Calculated properties

crystal  functional  remark  defect formation energy at the boundary minus that of the same defect in bulk NiAl [eV]
diffusion of the pair of substitutional Cl and a vacancy on Ni sites along the Σ7 (321)[-111] symmetric tilt grain boundary in CsCl-type NiAl  DFT (r2SCAN)  not checked against measurements  -1.91